Computed values

Calculations on the reaction BH3* → BH2* + H* on Mo(110) precovered with 8.0 O per nm² (1.12 nm² cell) with RPBE//rev-vdW-DF2 yield an E_TS − E(separately adsorbed products) of 0.34 eV and an E_TS(covered) − E_TS(clean), both relative to the gas phase of 0.88 eV.

Calculations on the reaction SiCl* → Cl* + Si* on Si-terminated tetragonal MoSi2(112) precovered with 4.8 Si per nm² (1.24 nm² cell) with r²SCAN+rVV10//rev-vdW-DF2 (remark: the same calculation in rev-vdW-DF2 missed its lab check on clean surfaces' barriers; an adsorbed state may be short-lived; the barrier may be far too high, as the path may not begin at the reactant's lowest pose; the surface itself rearranges; a lower path, on which other bonds change too, may exist) yield an E_TS − E(separately adsorbed products) of 1.21 eV.

With r²SCAN+rVV10//rev-vdW-DF2, we obtain for the reaction C2* → 2 C* on Ru(0001) precovered with 11.8 F per nm² (slab cell with a surface area of 1.02 nm²) (remark: the same calculation in rev-vdW-DF2 missed its lab check on clean surfaces' barriers; the barrier may be too high, as the path starts above the reactants' lowest state) an E_TS − E(separately adsorbed products) of 1.87 eV and an E_TS(covered) − E_TS(clean), both relative to the gas phase of 3.02 eV.

With r²SCAN+rVV10//rev-vdW-DF2, we obtain for the splitting of adsorbed C₂H₂ into adsorbed CHC and one hydrogen adatom on the Al-terminated (001) face of theta-phase CuAl₂ precovered with oxygen at an areal density of 13.7 atoms/nm² (slab cell with a surface area of 1.46 nm²) (remark: the same calculation in rev-vdW-DF2 missed its lab check on clean surfaces' barriers; the surface itself rearranges; the layer rearranges into a lower form than its reference; the layer has a lower arrangement that the search missed; counts from the reactant's rearranged layer; may include a further rebuilding of the surface) an E_TS − E(separately adsorbed products) of 1.93 eV.

With rev-vdW-DF2, we obtain for N₂_ad → 2 N_ad on Rh(111) with a preadsorbed N layer of 6.0 atoms nm⁻² (slab cell with a surface area of 1.01 nm²) (remark: this method missed its lab check on clean surfaces' barriers; the layer rearranges into a lower form than its reference; the layer has a lower arrangement that the search missed) an E_TS − E(separately adsorbed products) of 1.87 eV.

Calculations on the C54-TiSi₂(111) surface step SiH₄(a) → SiH₃(a) + H(a) (Si-terminated, 4.4 CH₃CH(CH₃)O/nm² preadsorbed) (slab cell with a surface area of 1.36 nm²) with optB88-vdW//rev-vdW-DF2 (remark: the same calculation in rev-vdW-DF2 missed its lab check on clean surfaces' barriers; the surface itself rearranges; an adsorbed state may be short-lived; the layer has a lower arrangement that the search missed; counts from the reactant's rearranged layer; the top may be too high, as its layer is in a higher form than the reactant's; the search may have missed a lower arrangement of the layer) yield an E_TS − E(separately adsorbed products) of 0.70 eV.

With rev-vdW-DF2, we obtain for SiHCl₃* → SiCl₃* + H* on O-precovered Co/Si-terminated CoSi(100) (7.7 O/nm²) (slab cell with a surface area of 1.17 nm²) (remark: this method missed its lab check on clean surfaces' barriers; the surface itself rearranges; the layer rearranges into a lower form than its reference; an adsorbed state may be short-lived; the layer has a lower arrangement that the search missed; counts from the reactant's rearranged layer; the barrier may be too low, as DFT didn't follow the whole path) an E_TS − E(separately adsorbed products) of 1.55 eV.